Simulation summary

- 4H-silicon carbide, N interstitial defect neighboring an O interstitial defect, 4H polytype, charge 0, spin 1/2, about Cs symmetry, nucleus: Si with 1 N at 1.72 Å and 3 C at 1.84 to 1.88 Å, 1.72 Å from the atom with the most spin: r2SCAN on HSE06 geometries (remark: this charge is never the stable one; the isotropic part lacks core polarization) Si-29 contact hyperfine constant 14.0 MHz, axial component b of the ²⁹Si hyperfine tensor (A∥ = a + 2b) -0.10 MHz
- silicon-I, Al interstitial defect, charge +2, spin 1/2, about Td symmetry, nucleus: Si with 4 Si at 2.35 to 2.36 Å, 4.85 Å from the atom with the most spin, mean of 4 alike: r2SCAN on HSE06 geometries (remark: the isotropic part lacks core polarization) Si-29 contact hyperfine constant -59.8 MHz, axial component b of the ²⁹Si hyperfine tensor (A∥ = a + 2b) -6.21 MHz
- α-quartz SiO2 [P3221], As on Si's site next to a vacancy of Si, charge 0, spin 1/2, about C1 symmetry, nucleus: Si with 4 O at 1.60 to 1.62 Å, 3.6 Å from the atom with the most spin: HSE06 (remark: the isotropic part lacks core polarization) Si-29 contact hyperfine constant -0.17 MHz, axial component b of the ²⁹Si hyperfine tensor (A∥ = a + 2b) -0.29 MHz
- beta-silicon nitride, C dopant on a Si site, charge +1, spin 1/2, about Cs symmetry, nucleus: Si with 4 N at 1.72 to 1.73 Å, 1.72 Å from the atom with the most spin: HSE06 (remark: the isotropic part lacks core polarization) Si-29 contact hyperfine constant 30.4 MHz, axial component b of the ²⁹Si hyperfine tensor (A∥ = a + 2b) 0.69 MHz